Calculated properties

HISS predicts that Ag2Sn (space group P-62m) has a N(E) within ~0.4 eV of E_F of 0.255 states/eV per atom.

HSE06 hybrid DFT gives neutral antisite scandium on the palladium sublattice (ScPd) (12-fold site) in ScPd5S (space group #123) (28-atom supercell) a N(E) within ~0.4 eV of E_F of 0.337 states/eV per atom.

DFT-LDA predicts that hR24-WB3 (space group R-3m) has a N(E) within ~0.4 eV of E_F of 0.103 states/eV per atom.

r2SCAN meta-GGA gives neutral interstitial oxygen (O(i)) in V4CrCo (space group #123) (24-atom supercell) a N(E) within ~0.4 eV of E_F of 0.920 states/eV per atom.

DFT-LDA gives Au substituting for Ir in Hf3Ir2CuAl3 (space group P31m) (1 in 6) a N(E) within ~0.4 eV of E_F of 0.343 states/eV per atom.

DFT (PBEsol) gives a zinc substitutional on zirconium (ZnZr) in B1 ZrC (1 in every 16 substituted) a N(E) within ~0.4 eV of E_F of 0.253 states/eV per atom.

r2SCAN meta-GGA gives a neutral Nb-on-Hf antisite (site 1 of 2) in TiHf2NbO8 (space group Cmm2) (24-atom cell) a N(E) within ~0.4 eV of E_F of 0.250 states/eV per atom, a spin polarization near the Fermi level of 44.00 %, a net μ_spin per cell of 1 μB and a largest on-site spin moment of 0.406 μB.

DFT (PBEsol) predicts that a cadmium substitutional on niobium (CdNb) (site 2 of 2) in monoclinic Nb6C5 (1 in every 18 substituted) has a N(E) within ~0.4 eV of E_F of 0.309 states/eV per atom.

r2SCAN+rVV10 gives La5Sn3Br (space group #193) a N(E) within ~0.4 eV of E_F of 0.766 states/eV per atom.

r2SCAN+D3(BJ) predicts that HfNb3C4 (space group Cmmm) has a N(E) within ~0.4 eV of E_F of 0.319 states/eV per atom.

HSE06 hybrid DFT predicts that a niobium substitutional on zirconium (NbZr) in ZrMn4In (space group #216) (1 in every 4 substituted) has a N(E) within ~0.4 eV of E_F of 0.357 states/eV per atom, a spin polarization near the Fermi level of -29.76 %, a net μ_spin per cell of 58.22 μB and a largest on-site spin moment of 4.181 μB.

optB88-vdW gives BaMg2PtSi (space group #107) a N(E) within ~0.4 eV of E_F of 0.435 states/eV per atom.

WC gives a neutral hafnium vacancy defect (VHf) (site 2 of 2) in ordered Hf2CSi0.5Ge0.5 (space group #187) (32-atom supercell) a N(E) within ~0.4 eV of E_F of 0.296 states/eV per atom.

DFT-LDA gives Ti (space group P6/mmm) (remark: doubtful: the average over energy may be far from the value at the Fermi level itself, and can even change the other way) a N(E) within ~0.4 eV of E_F of 1.218 states/eV per atom.

AM05 gives a chromium substitutional on gallium (CrGa) in L12 Fe3Ga (space group #221) (1 in every 8 substituted) (remark: doubtful) a N(E) within ~0.4 eV of E_F of 0.757 states/eV per atom, a spin polarization near the Fermi level of -40.71 %, a net μ_spin per cell of 52.53 μB and a largest on-site spin moment of 2.559 μB.

BEEF-vdW predicts that NbWSiC3 (space group #8) has a N(E) within ~0.4 eV of E_F of 0.420 states/eV per atom.